DFT results

According to SevenNet-0 (machine-learned potential), Pt₈Sb [I4/mmm] has a bulk modulus B of 217 GPa.